DFT results

- 2H-CuScO2: an optimally tuned hybrid (PBE-based, with a spin-orbit correction) theoretical excess of the least direct gap over the band gap, by the optimally tuned hybrid 0.07 eV
- niobium nitride (100) (Fm-3m) contact on hafnium oxide (001) (P4_2/nmc): r2SCAN+rVV10 with HSE06 band edges (remark: this method failed a lab check: a barrier's change between two metals on one substrate) electron barrier 1.53 eV, hole barrier 4.78 eV
- YCu6Ge2 (yttrium copper germanide) [P4/mmm]: DFT (r2SCAN) net magnetic moment 0.00 μB/atom
- Fm-3m SnTe(100) on I4/mmm CaO2(001): r2SCAN+rVV10 work of separation 0.525 J/m², shortest distance across 1.92 Å, interface dipole -1.18 eV
- Zn4BeS5 [I-4m2]: DFT (r2SCAN) formation energy -1.01 eV/atom
- P6/mmm LaCu2(10-11) on R-3m AgScO2(0001): r2SCAN+rVV10 shortest distance across 2.32 Å, interface dipole 1.85 eV
- aluminum(110) (Fm-3m)/gadolinium scandate (001) (Pnma): r2SCAN+rVV10 (remark: this method failed a lab check: work of separation) work of separation 1.86 J/m²
- Ru on AlAs(110): DFT (r2SCAN) interface energy 1.39 J/m²